First-principles data

compound & symmetry & case & functional & quadrupolar coupling constant CQ of ¹¹⁵In [MHz] & N↑ − N↓ in the atom's Voronoi cell [electrons] \\
\hline
InGaZnO4 (IGZO) & P2/m & substitutional Ir impurity at the Ga site, Ga and Zn ordered in rows, charge 0, spin 1, about Cs symmetry, nucleus: In with 6 O at 2.15 to 2.23 Å, 3.65 Å from the atom with the most spin, mean of 2 alike & r²SCAN on HSE06 geometries & 149 & 0.001 \\